DFT results

CdGe$_2$O$_5$ (C2/c, monoclinic)
functional: r2SCAN
calculated band gap: 2.44 eV

Mg$_2$SiO$_4$ (magnesium orthosilicate) (P-3m1, trigonal), +2.4% uniaxial strain along [1-100]
functional: HSE12
calculated band gap: 7.12 eV
measured: unstrained Mg2SiO4 (forsterite, olivine, Pnma): band gap = 8.8 eV (approximate)